Computed values

Cr2GaC MAX phase ((0001)-plane biaxial strain: -2%) was studied in r2SCAN, where its average DOS within approximately ±0.2 eV of the Fermi level equals 0.659 states/eV per atom, its E_strained − E_unstrained equals 10.31 meV per atom and its average in-plane stress (σxx + σyy)/2 (tensile > 0) equals -7.857 GPa.
Pt2ZnGe2 (space group P-3m1) (pressure: 8 GPa) was studied in PBEsol, where its average DOS within approximately ±0.2 eV of the Fermi level equals 0.415 states/eV per atom.
Within vdW-DF3-opt1, Ti5WRu4 (space group P4/mmm) (pressure: 2 GPa) is found to have an average DOS within approximately ±0.2 eV of the Fermi level of 0.482 states/eV per atom.
Within PBEsol+SOC, TlBi2 (space group P6/mmm) is found to have an average DOS within approximately ±0.2 eV of the Fermi level of 0.471 states/eV per atom and a mean carrier speed at the Fermi energy of 9.301 10⁵ m/s.
Within WC, Pd2Si (space group P-62m) is found to have an average DOS within approximately ±0.2 eV of the Fermi level of 0.212 states/eV per atom.
ZrSi3C2Ge2 (space group P-4m2) was studied in GFN1-xTB (tight binding) (remark: doubtful: it relaxed to a cell whose proportions differ from the given one's by over 8%), where its average DOS within approximately ±0.2 eV of the Fermi level equals 0.601 states/eV per atom.
Within r2SCAN, SmScSi (space group I4/mmm) (at the lattice parameters of LuScSi) is found to have an average DOS within approximately ±0.2 eV of the Fermi level of 1.381 states/eV per atom, a degree of spin polarisation around EF of 82.15 % and a maximum local spin moment of 5.366 Bohr magnetons.
Within OFR2, L12 VRh3 is found to have an average DOS within approximately ±0.2 eV of the Fermi level of 0.573 states/eV per atom and a mean carrier speed at the Fermi energy of 4.951 10⁵ m/s.
fcc Ag ((111)-plane biaxial strain: +1.5%) was studied in SCC-DFTB (tight binding), where its average DOS within approximately ±0.2 eV of the Fermi level equals 0.338 states/eV per atom, its mean carrier speed at the Fermi energy equals 11.67 10⁵ m/s, its E_strained − E_unstrained equals 3.375 meV per atom and its average in-plane stress (σxx + σyy)/2 (tensile > 0) equals 1.841 GPa.
Within MS0, Ba2IrPtSe6 (space group Fm-3m) (pressure: 6 GPa) is found to have an average DOS within approximately ±0.2 eV of the Fermi level of 1.021 states/eV per atom.
Rh3Zn2Sb (space group P-3m1) (uniaxial strain ∥ [11-20]: -1.6%) was studied in LDA, where its average DOS within approximately ±0.2 eV of the Fermi level equals 0.421 states/eV per atom and its uniaxial tensile stress (negative in compression) equals -0.322 GPa.
Within HSE06, Ti2Nb3Ru5 (space group P4/mmm) (shear strain of +4.5% between the [001] and [110] directions) is found to have an average DOS within approximately ±0.2 eV of the Fermi level of 0.659 states/eV per atom, an E_strained − E_unstrained of 7.770 meV per atom and a σ_shear of 3.813 GPa.
Within r2SCAN, Ta3NbO5 (space group Cm) (at the lattice parameters of Ta3NbN5) is found to have an average DOS within approximately ±0.2 eV of the Fermi level of 0.310 states/eV per atom.
Within LDA, VNbO4 (space group I-4m2) is found to have an average DOS within approximately ±0.2 eV of the Fermi level of 0.609 states/eV per atom, a degree of spin polarisation around EF of 90.45 % and a maximum local spin moment of 1.487 Bohr magnetons.
Within r2SCAN+SOC, Hf2Nb2WC5 (space group R3m) (-0.8% biaxial strain in the (0001) plane) is found to have an average DOS within approximately ±0.2 eV of the Fermi level of 0.256 states/eV per atom.
Within r2SCAN, CuHf (space group Pm-3m) is found to have an average DOS within approximately ±0.2 eV of the Fermi level of 1.531 states/eV per atom and a mean carrier speed at the Fermi energy of 2.509 10⁵ m/s.
L21 CrCo2Ge was studied in PBEsol, where its average DOS within approximately ±0.2 eV of the Fermi level equals 0.615 states/eV per atom, its mean carrier speed at the Fermi energy equals 1.916 10⁵ m/s, its degree of spin polarisation around EF equals 98.10 %, its maximum local spin moment equals 2.091 Bohr magnetons, its magnetocrystalline anisotropy energy (MAE, easy axis positive) equals 0.000 meV per atom and its magnetocrystalline anisotropy energy density (positive for an easy axis) equals 0.000 MJ/m³.
Within PBEsol, BaSrFe2O6 (space group P4/mmm) (shear strain of +2.25% between the [001] and [100] directions) is found to have an average DOS within approximately ±0.2 eV of the Fermi level of 0.219 states/eV per atom, a maximum local spin moment of 2.886 Bohr magnetons, an E_strained − E_unstrained of 2.025 meV per atom and a σ_shear of 2.513 GPa.
Within HSE06, Ga2AlP2As (space group I4/mmm) (at the lattice parameters of In2AlP2As) is found to have an average DOS within approximately ±0.2 eV of the Fermi level of 0.444 states/eV per atom.
Within HSE06, LaB4C4 (space group P-6m2) ((0001) biaxial strain, ε∥ = +2.4%, ε⊥ = 0) is found to have an average DOS within approximately ±0.2 eV of the Fermi level of 0.293 states/eV per atom.
Within PBEsol, NbCu7 (space group Fm-3m) ((001)-plane biaxial strain: -1.6%) (remark: doubtful) is found to have an average DOS within approximately ±0.2 eV of the Fermi level of 0.685 states/eV per atom and a maximum local spin moment of 0.820 Bohr magnetons.
B2 IrAl (space group Pm-3m) was studied in WC (remark: doubtful: the average over energy may be far from the value at the Fermi level itself, and can even change the other way), where its average DOS within approximately ±0.2 eV of the Fermi level equals 0.330 states/eV per atom.
Within LDA, Co5Pd4 (space group I4/mmm) is found to have an average DOS within approximately ±0.2 eV of the Fermi level of 0.965 states/eV per atom, a degree of spin polarisation around EF of -71.14 % and a maximum local spin moment of 1.907 Bohr magnetons.
Pt2SnSi (space group P21/m) was studied in PBEsol, where its average DOS within approximately ±0.2 eV of the Fermi level equals 0.327 states/eV per atom.
Within v2-sregTM, Zr4AsSe5 (space group C2/m) (+2.4% biaxial strain in the (001) plane) is found to have an average DOS within approximately ±0.2 eV of the Fermi level of 0.432 states/eV per atom.
Ta5AlC2 (space group P-6m2) was studied in LDA, where its average DOS within approximately ±0.2 eV of the Fermi level equals 0.567 states/eV per atom.
NaSnBi (space group P63mc) (at the lattice parameters of NaSnSb) was studied in WC, where its average DOS within approximately ±0.2 eV of the Fermi level equals 0.126 states/eV per atom.
Within BEEF-vdW, NdS3 (space group Cmcm) (pressure: 2 GPa) is found to have an average DOS within approximately ±0.2 eV of the Fermi level of 0.324 states/eV per atom, a degree of spin polarisation around EF of 44.96 % and a maximum local spin moment of 2.874 Bohr magnetons.
A two-dimensional structure of TiSnTeS3 (at the lattice parameters of ZrSnTeS3) was studied in HSE06, where its average DOS within approximately ±0.2 eV of the Fermi level equals 0.156 states/eV per atom.
Within OFR2, AgCd5 (space group P4/mmm) (remark: doubtful) is found to have an average DOS within approximately ±0.2 eV of the Fermi level of 0.384 states/eV per atom.
La4Ru4AlGa (space group C2) ((100)-plane biaxial strain: -2.4%) was studied in TASK, where its average DOS within approximately ±0.2 eV of the Fermi level equals 0.470 states/eV per atom.
PbNiBiF (space group P4/nmm) (uniaxial strain ∥ [001]: -0.75%) was studied in WC (remark: doubtful: the k-mesh, or the interpolation on it, may be too coarse), where its average DOS within approximately ±0.2 eV of the Fermi level equals 0.642 states/eV per atom.